First-principles data

alpha-GaN, Ca–Ge defect pair (Ca(Ga)–Ge(Ga)), charge +1, spin 1/2, about C1 symmetry, nucleus: Ga with 4 N at 1.92 to 1.98 Å, 1.98 Å from the atom with the most spin / r2SCAN on HSE06 geometries (remark: the isotropic part lacks core polarization; in a test radical the isotropic part was over 25% off the all-electron value) / gallium-69 contact hyperfine constant: -83.8 MHz / Ga-69 dipolar hyperfine constant A_dip (A∥ = A_iso + 2A_dip): -2.26 MHz